{"formula": "amorphous Nb2O5", "case": "reaction Nb-O + NH3 → Nb-NH2 + H-O of one molecule with one Nb-O bond, at one 2.05 Å bond picked as typical, with the attacked Nb bonded to 7 O, and the leaving O to 2 Nb at an angle of 110° to the bond, with the molecule beside it, before it reacts", "xc": "r2SCAN+rVV10", "remark": "a learned potential made the glass; other bonds change too", "distance between the attacked Nb and the leaving O [Å]": 2.06, "distance between the attacked Nb and the N of the molecule [Å]": 4.60, "distance d(N–H) between the molecule's N and the H being transferred [Å]": 1.02, "d(O_leaving–H_transferred) [Å]": 5.06}